| Formula | Space group | Case | Theory | Result | expt. |
|---|---|---|---|---|---|
| Hf-Ti-Ga compound HfTiGa4 | I-4m2 | - | DFT-PBE | density of electronic states g(E) within roughly 0.4 eV on either side of the Fermi level 0.359 states/eV per atom | - |
| K2ClBr(110) slab | P4/mmm | film thickness 9.8 Å | HSE06@PBE | conduction band minimum below the vacuum level 1.3 eV | - |
| CdI2-type hafnium diselenide | - | neutral V_Se defect, +0.8% biaxial strain in the (0001) plane, 27-atom supercell | hybrid DFT (HSE06) | computed widest gap in the density of states around EF 0.949 eV; computed energy of the lowest unoccupied state relative to the highest occupied state 0.436 eV; total magnetization of the cell 2 μB; maximum atom-resolved spin moment 0.216 μB | undoped HfSe2 (P-3m1): band gap 1.1 eV |
| Ga2SeS | - | neutral Se_S defect in a sheet, simulation box of 48 atoms | DFT (LDA) | conduction band minimum below the vacuum level 4.1 eV | - |